First-principles data

| Crystal | System | Method | Remark | Result |
|---|---|---|---|---|
| OH-passivated Si(111) with one OH per outermost Si atom | etch step (*Si)3Si(OH) + HCl(g) → (*Si)2SiCl(OH) + *SiH (HCl breaking the Si-Si back bond), 1.15 nm² cell | transition-state theory on r2SCAN+rVV10 | this method missed its lab check on barriers; a higher saddle may lie on the way; a lower path may exist; the saddle covers only a later part of the step | decadic logarithm of the barrier-crossing frequency per vacant site in s⁻¹ from the gas at 1 Torr and 25 °C -11.3; decadic logarithm of the barrier-crossing frequency per vacant site in s⁻¹ from the gas at 1 Torr and 250 °C -5.4; decadic logarithm of the barrier-crossing frequency per vacant site in s⁻¹ from the gas at 1 Torr and 600 °C -2.1; log10 of the rate constant in s⁻¹ for reaction from the adsorbed state at 25 °C -10.2; log10 of the rate constant in s⁻¹ for reaction from the adsorbed state at 250 °C -0.1; log10 of the rate constant in s⁻¹ for reaction from the adsorbed state at 600 °C 5.3 |
| amorphous SiO2 with 1.4 × 10¹⁴ free OH groups/cm² | etch step (*O)2Si(OH)2 + H2O(g) → (*O)Si(OH)3 + *OH (H2O breaking the Si-O back bond; once the site has reacted with 1 H2O), at the Si that starts bonded to O at 1.61, O at 1.62, O at 1.63 and O at 1.63 Å, whose 1.63 Å bond breaks, 1.45 nm² cell | transition-state theory on r2SCAN+rVV10 | this method missed its lab check on barriers; a higher saddle may lie on the way; one patch of a glass that a learned potential made; one site of one small amorphous model; the surface is metastable, as it has a lower form | decadic logarithm of the barrier-crossing frequency per vacant site in s⁻¹ from the gas at 1 Torr and 25 °C -11.7; decadic logarithm of the barrier-crossing frequency per vacant site in s⁻¹ from the gas at 1 Torr and 250 °C -6.1; decadic logarithm of the barrier-crossing frequency per vacant site in s⁻¹ from the gas at 1 Torr and 600 °C -3.0; log10 of the rate constant in s⁻¹ for reaction from the adsorbed state at 25 °C -11.2; log10 of the rate constant in s⁻¹ for reaction from the adsorbed state at 250 °C -1.2; log10 of the rate constant in s⁻¹ for reaction from the adsorbed state at 600 °C 4.1 |
| Ge(111), with one H on each top Ge atom | etch step (*Ge)SiCl3 + HCl(g) → *GeH + SiCl4(g) (HCl breaking the last Si-Ge back bond), 1.25 nm² cell | transition-state theory on HSE06-D3(BJ)//r2SCAN+rVV10 | r2SCAN+rVV10 missed its lab check on barriers | decadic logarithm of the barrier-crossing frequency per vacant site in s⁻¹ from the gas at 1 Torr and 25 °C -28.3; decadic logarithm of the barrier-crossing frequency per vacant site in s⁻¹ from the gas at 1 Torr and 250 °C -15.0; decadic logarithm of the barrier-crossing frequency per vacant site in s⁻¹ from the gas at 1 Torr and 600 °C -7.8; log10 of the rate constant in s⁻¹ for reaction from the adsorbed state at 25 °C -23.6; log10 of the rate constant in s⁻¹ for reaction from the adsorbed state at 250 °C -8.9 |
| bare (110) face of GaP | reaction GeH4(g) → GeH3* + H* (dissociative adsorption; GeH3 goes to the Ga atom and H to the P atom) at two bonded surface atoms (bare Ga and bare P), 1.25 nm² cell | transition-state theory on RPBE//r2SCAN+rVV10 | r2SCAN+rVV10 missed its lab check on barriers | log10 of the number of barrier crossings per second per free site from the gas at 1 Torr and 400 °C -6.6; log10 of the number of barrier crossings per second per free site from the gas at 1 Torr and 550 °C -4.7; log10 of the number of barrier crossings per second per free site from the gas at 1 Torr and 700 °C -3.3 |
| β-Si3N4(0001) slab with 6.0 NH2 and 6.0 NH surface sites per nm² | reaction N-H* + SiH3Cl → N-SiH3* + HCl (first ligand exchange), 1.50 nm² cell | transition-state theory on HSE06-D3(BJ)//r2SCAN+rVV10 with a ωB97M-V cluster correction | r2SCAN+rVV10 missed its lab check on barriers; the products lie above the transition state | log10 of the number of barrier crossings per second per free site from the gas at 1 Torr and 100 °C 0.0; log10 of the number of barrier crossings per second per free site from the gas at 1 Torr and 200 °C 0.2; log10 of the number of barrier crossings per second per free site from the gas at 1 Torr and 300 °C 0.4; log10 of the number of barrier crossings per second per free site from the gas at 1 Torr and 400 °C 0.5 |
| fluorinated α-phase Al2O3(0001) with 10.2 F per square nanometre | ligand transfer F* + CCl4 → Cl* + CFCl3, which hands Cl to a top Al atom (originally bonded to 2 O and 2 F), 1.37 nm² cell | transition-state theory on RPBE//r2SCAN+rVV10 | r2SCAN+rVV10 missed its lab check on barriers; the starting site has a lower form | common logarithm of the reaction frequency per free site in s⁻¹ at 150 °C, gas supplied at 1 Torr -12.2; common logarithm of the reaction frequency per free site in s⁻¹ at 250 °C, gas supplied at 1 Torr -9.5; common logarithm of the reaction frequency per free site in s⁻¹ at 350 °C, gas supplied at 1 Torr -7.7 |